DFT results

| Crystal | Symmetry | System | Theory | Remark | Result |
|---|---|---|---|---|---|
| added helium atom in amorphous Ta36Si14N50 | - | in one cell, at the highest saddle of the easiest endless path, with nearby atoms Ta 1.84, Si 2.06, N 2.17 Å away, without zero-point energy | RPBE on rescaled r2SCAN geometries | not checked against measurements; for H in metallic glasses such barriers are mostly above the measured ones; a learned potential made the glass | E_a,perm per atom (He gas reference) 3.80 eV; diffusivity activation energy (E_a) 3.00 eV |
| wet-chemical scission of the zirconium silicate model compound Zr(OSiH3)2(OH)–OSiH3 at its Zr–O linkage by HF combined with H3O⁺ in aqueous medium | - | 3 further explicit waters, etchant at 1 mol/L, its parts already together, a path on which the metal first binds the new group | ωB97M-V/SMD//B3LYP-D4 | this method missed its lab check; includes the metal's uptake of water; the metal may hold too few waters; forms with a further bridge, which can be much lower, were left out | TS3 electronic energy (Zr-O bond breaks, vs. free reactants) -158.8 kJ/mol; electronic energy of the exit-channel complex relative to the separated-reactant asymptote -173.2 kJ/mol |
| tetragonal niobium trialuminide (NbAl3) | I4/mmm | Mo atom occupying a Nb lattice site, rich limits set by the pure elements or spontaneous vacancies, ignoring other compounds | RPBE on r2SCAN geometries | not checked against measurements | solution energy of Mo under Nb-rich conditions, relative to bulk Mo 0.46 eV; solution energy of Mo under Al-rich conditions, relative to bulk Mo -1.21 eV |
| adsorption of GeH4 on fluorinated anatase TiO2(101) bearing 5.2 terminal and 5.2 bridging F per nm² | - | coverage 0.86 per nm², intact | r2SCAN+rVV10 | not checked against measurements | electronic adsorption energy ΔE_ads, exothermic negative -0.19 eV |
| hydroxylated α-Al2O3(0001) slab carrying 15.3 bridging OH groups per square nanometer of surface | - | Al atom (in CH3Al; bonded to C, and to 3 O of the surface) of the adsorbed product of the step O-H* + O-AlMe2* → (O)2AlMe* + CH4 (earlier: AlMe3 monomer binds at O-H and loses Me as CH4), coverage 0.73 per nm² | r2SCAN ΔSCF on r2SCAN+rVV10 geometries | not checked against measurements; the product may have lower forms | initial-state contribution to the Al 2p3/2 core-level binding-energy shift relative to Al bonded to 3 C in gaseous AlMe3 -1.20 eV |
| adsorbate-free Ru(0001) | - | band of the bend of CH bonded to two C and Co (mixed with the C-C stretch of CH bonded to two C and Co; the 4th highest in wavenumber of 6 such; 2 modes per cell) at the reacting site after the step CoCp(CO)2 → Co(C5H5)(CO)* + CO*, 1.0 nm² cell | DFT (PBEsol) | such values missed their lab check in r2SCAN+rVV10; the product may have lower forms | intensity-weighted band center in the harmonic approximation 985 cm^-1 |
| hydroxylated monoclinic ZrO2(-111), with 4.5 bridging OH per nm² | - | C atom (bonded to 3 H and C; one of 3 alike) of intact adsorbed tBuCOOH, coverage 0.75 per nm² | r2SCAN on r2SCAN+rVV10 geometries | at best metastable, as a reacted form is lower | ground-state Bader charge of C -0.02 e; Bader charge of C with the core hole (hole charge included) -1.10 e; increase in the adsorbate's Bader electron population with the core hole (an overestimate of the charge transfer) 0.08; peak-to-peak variation of the initial-state carbon 1s shift among like atoms 0.29 eV |
| substitutional Si on the Ge site in a freestanding puckered GeSe monolayer | - | - | HSE06 hybrid DFT | such sites, shapes and spins missed their lab check | net spin polarization N_↑ − N_↓ in the +2 charge state 0.0 Bohr magnetons; nearest-neighbor Si–Se distance in charge state +2 2.28 Å; Bader charge of the Si atom in charge state +2 2.15 e; net spin polarization N_↑ − N_↓ in the +1 charge state 1 Bohr magnetons; nearest-neighbor Si–Se distance in charge state +1 2.30 Å; Bader charge of the Si atom in charge state +1 1.52 e |
| CH2CNH* → CHCNH* + H* on Pt(111) | - | - | rev-vdW-DF2 | not checked against measurements | energy change of the surface reaction, each species adsorbed on its own 0.04 eV |
| a-In–Ga–Zn–O with cation ratio In:Ga:Zn = 1:4:1 | - | Zn atom (neighbours O at 1.88, 2.03, 2.03 and 2.15 Å; nearest metal Ga at 2.82 Å; 2.36 Å from the defect) at an O vacancy (charge +2; the missing O was bonded to 1 Ga and 2 Zn; nearest metals Ga at 2.2 Å, Zn at 2.4 Å, Zn at 2.6 Å, Ga at 3.2 Å and Ga at 3.5 Å) | HSE06 on r2SCAN geometries | such values missed their lab check; a learned potential made the glass; includes a lasting rearrangement of the glass | nuclear quadrupole coupling constant C_Q of ⁶⁷Zn 50.6 MHz; electric-field-gradient (EFG) asymmetry η 0.42 |
| cubic diamond (carbon) | - | Ni on a lattice site, charge -1, spin 3/2, about Td symmetry, nucleus: Ni with 4 C at 1.77 Å, part of the defect and with the most spin | HSE06 hybrid DFT | transition-metal guests' couplings missed their lab check; much of the isotropic part may be the PAW potential's error; the orbital term is left out, and may be large | Fermi contact term for ⁶¹Ni 33.3 MHz |
| interstitial H near the amorphous SiO2/β-Ga2O3(-201) interface | - | 1.6 Å into the amorphous SiO2 from interface 2, bonded to 1 O at charge +1, bonded to 1 Ga at charge -1 | HISS | one site in one model; the H stays a proton, with its electrons on the stack's own atoms; its depth differs with its charge; the same calculation in HSE06 missed its lab check | effective electron correlation energy, U_eff, of the defect in charge state 0 -4.47 eV |
| 4H-SiC | P63mc | Mg on Si's site next to Ti on Si's site, 4H polytype, charge 0, spin 1, on the quasi-cubic site of Si and the quasi-cubic site of Si, about C1 symmetry, nucleus: Si with 4 C at 1.84 to 1.88 Å, 3.78 Å from the atom with the most spin | HSE06 hybrid DFT | the ground state is unsure; the isotropic part lacks core polarization | ²⁹Si principal hyperfine coupling constant (smallest in magnitude) 13.8 MHz; ²⁹Si principal hyperfine coupling constant (intermediate in magnitude) 14.1 MHz; ²⁹Si principal hyperfine coupling constant of largest magnitude 14.8 MHz |
| amorphous form of Ga2O3 | - | Ga atom (neighbours O at 1.79, 1.83, 1.86 and 2.03 Å; nearest metal Ga at 3.07 Å; 2.4 Å from the defect) at interstitial H (charge +1; as a hydroxyl; nearest metals Ga at 2.4 Å, Ga at 2.4 Å, Ga at 2.6 Å, Ga at 2.7 Å and Ga at 3.4 Å) | HSE06 on r2SCAN geometries | such values missed their lab check; a learned potential made the glass | ⁷¹Ga NMR quadrupolar coupling parameter C_Q 33.3 MHz; electric-field-gradient (EFG) asymmetry η 0.13 |
| a free-standing (111) film of 5 cation layers cut from cubic (Fm-3m) HfO2 | - | with 1 HF taken up on each face per 44 Å² cell | r2SCAN+rVV10 | not checked against measurements; the film left that phase as it relaxed, and what it became depends on the search; sensitive to the arrangement of H | absolute value of the vacuum-level discontinuity across the film 0.00 eV |
| ZrC | Fm-3m | dissolved Cr, rich limits set by the pure elements or spontaneous vacancies, ignoring other compounds | r2SCAN meta-GGA | this method missed its lab check; this route is in doubt | activation energy for Zr-vacancy-mediated diffusion at equilibrium under Zr-rich conditions, referenced to the most stable site 10.97 eV; Q (V_Zr mechanism, equilibrium, C-rich, from the most stable site) 9.83 eV |
| initial TS of Si–Ge bond oxidation in SiF3–Ge(GeH3)3 (SiGe cluster model) by H2O2 in aqueous solution | - | 3 further explicit waters, etchant at 1 mol/L, multistep oxidation; at this point: Si-O forms and H transfer | B3LYP-D4/C-PCM | - | Si–Ge_LG distance (LG: leaving group) 2.402 Å; magnitude of the imaginary wavenumber 442 cm^-1; incipient Si–O bond length 1.901 Å; entering group–reaction centre–leaving group angle 87 degrees |
| F adatom on single-layer 1T-HfSe2 | - | - | transition-state theory on PBEsol with r2SCAN+rVV10's prefactor | the same calculation in r2SCAN+rVV10 missed its lab check on barriers | single-path hopping rate in the most favourable direction at 25 °C 0.085 s⁻¹; single-path hopping rate in the most favourable direction at 100 °C 49 s⁻¹; single-path hopping rate in the most favourable direction at 250 °C 68000 s⁻¹; single-path hopping rate in the most favourable direction at 400 °C 3.8e+06 s⁻¹ |
| gaseous Ni(NH2NH)(dmap) | - | dmap: 1-dimethylamino-2-propoxide | ωB97M-V//ωB97X-V | - | ground-state spin multiplicity 1 |
| Ga dangling bond back-bonded to three N atoms near the interface of SiO2 on the polar faces of GaN | - | 0.7 Å into the GaN from interface 1, the Ga face, (0001), of GaN against SiO2, total charge 0, reaction: among the atoms of Ga-H + HF, a step that breaks Ga-H and F-H and forms Ga-F, Ga-H and H-H | r2SCAN+rVV10 | one path at one site in one model; a more direct path may be much lower; an end point may not be fully relaxed; the path dips below its end; not checked against measurements | reverse reaction barrier 0.10 eV |
| amorphous Zr2Al2O7 network | - | reaction Zr-O + H2 → Zr-H + H-O of one molecule with one Zr-O bond, at one 2.17 Å bond picked as typical, with the attacked Zr bonded to 7 O, and the leaving O to 1 Al and 2 Zr at angles of 97° and 107° to the bond | transition-state theory on r2SCAN+rVV10 | not checked against measurements; a learned potential made the glass; other bonds change too; rough, as the saddle's unstable mode wasn't resolved; the attacked bond doesn't fully break; no tunnelling or back reaction | pre-exponential factor including the ZPE term at 25 °C (log10 of the value in s⁻¹) 12.7; pre-exponential factor including the ZPE term at 400 °C (log10 of the value in s⁻¹) 12.5; pre-exponential factor including the ZPE term at 900 °C (log10 of the value in s⁻¹) 12.3 |
| formation of Ni* and cyclo[C(CHCH3)CHCHCHCH]* from Ni(cyclo[C(CHCH3)CHCHCHCH])* on the Ni2Al3(10-11) surface terminated by Al atoms | - | - | RPBE//rev-vdW-DF2 | the surface itself rearranges | transition-state energy relative to the adsorbed reactant 1.49 eV |
| a-InGaZnO4 terminated by OH at an areal density of 6.9 nm⁻² | - | band of the torsion of OH bonded to Ga (one mode per cell) at the reacting site before the step O-H* + Si(OEt)4 → O-Si(OEt)3* + EtOH, 1.2 nm² cell | r2SCAN+rVV10 | not checked against measurements; one small patch, and a learned potential made the glass | absolute IR intensity A per cell (E-field perpendicular to the surface) 29 km/mol |
| amorphous HfSiO4 network | - | reaction Si-O + CH3OH → Si-OCH3 + H-O of one molecule with one Si-O bond, at one 1.63 Å bond picked as typical, with the attacked Si bonded to 4 O, and the leaving O to 1 Si and 1 Hf at an angle of 137° to the bond | rev-vdW-DF2 on r2SCAN+rVV10 geometries | barely checked against measurements; a learned potential made the glass; other bonds change too; probably about 0.2 eV too low, to judge by coupled cluster on molecules; the search is unsure in glasses with a metal; the highest of 2 saddles; includes the molecule's move from another atom, where it may react more easily; the attacked bond doesn't fully break; a higher saddle may lie on the way | ΔE‡ relative to the molecule's lowest minimum beside the bond 1.88 eV |